First-principles data

compound; case; method; remark; XPS chemical shift ΔEb of the In 3d level relative to its mean in the defect-free film [eV]
amorphous In-Ga-Zn oxide (In:Ga:Zn = 2:1:1); "In atom (with a share of the trapped electrons; neighbours O at 2.16, 2.27, 2.35 and 2.45 Å; nearest metal In at 2.91 Å; 2.9 Å from the defect) at interstitial H (charge -1; as a hydroxyl; nearest metals Zn at 2.4 Å, Ga at 2.9 Å, In at 2.9 Å, In at 2.9 Å and In at 3.0 Å)"; HSE06 ΔSCF on r2SCAN geometries; "not checked against measurements; a learned potential made the glass; it may ionize in a larger cell; metals trap two of the electrons, and in HSE06 such forms are almost never as stable as charge +1; without the cell's charged background, about 0.2 eV higher per unit of positive charge"; -0.36